{"formula": "ordered In0.8Ga0.2Sb0.6As0.4", "sg": "Cm", "xc": "PET-OMat-S (machine-learned potential)", "G_Hill [GPa]": 22.15, "modulus of elasticity (Hill average) [GPa]": 56.60, "maximum phonon frequency at Γ (simulation cell) [cm⁻¹]": 222.3, "formation energy referenced to the Imm2 phases of In4GaSb5 and In4GaAs5 [meV per atom]": 6.711, "Poisson's ratio (Hill)": 0.277, "empirical Vickers hardness estimate [GPa]": 3.345}